Calculated properties

Task: estimate the DFT-r2SCAN result for SrPtSn2 in Cmcm, orthorhombic.
Answer: density of states within about 0.2 eV of the Fermi level 0.409 states/eV per atom

Q: What does DFT-r2SCAN give for LaPd6Bi in P4/mmm, tetragonal?
A: The density of states within about 0.2 eV of the Fermi level is 0.294 states/eV per atom, the shear modulus (Hill average) is 43.39 GPa, the Young's modulus (Hill average) is 117.1 GPa, the elastic constant C11 is 180.3 GPa, the elastic constant C12 is 97.84 GPa and the elastic constant C13 is 108.5 GPa.

Task: estimate the DFT-PBEsol result for Zr2CdN in Cmcm, orthorhombic (lattice parameters set to Zr2ZnN values).
Answer: density of states within about 0.2 eV of the Fermi level 0.486 states/eV per atom, shear modulus (Hill average) 94.16 GPa, Young's modulus (Hill average) 245.2 GPa, Poisson's ratio (Hill average) 0.302, longitudinal speed of sound in a polycrystal 6.277 km/s and transverse speed of sound in a polycrystal 3.342 km/s

Q: What does GAM give for La3ScBiSb3 in Amm2, orthorhombic?
A: The density of states within about 0.2 eV of the Fermi level is 0.195 states/eV per atom.

Q: What does DFT-PBEsol give for CaNi2Sb2 in C2/m, monoclinic?
A: The density of states within about 0.2 eV of the Fermi level is 0.473 states/eV per atom and the energy relative to the I4/mmm structure is -17.40 meV/atom.

Q: What does DFT-PBEsol give for CuCo2CrO4 in C2/m, monoclinic?
A: The density of states within about 0.2 eV of the Fermi level is 0.244 states/eV per atom, the spin polarisation near the Fermi level is 15.38 % and the largest spin moment on one atom is 3.291 μB.

Q: What does vdW-DF2 give for Ni3S4 (trinickel tetrasulfide) in R-3m, rhombohedral?
A: The density of states within about 0.2 eV of the Fermi level is 0.525 states/eV per atom.

Q: What does DFT-r2SCAN give for HfRh2P2 in P-3m1, trigonal (lattice parameters set to HfCo2P2 values)?
A: The density of states within about 0.2 eV of the Fermi level is 0.398 states/eV per atom.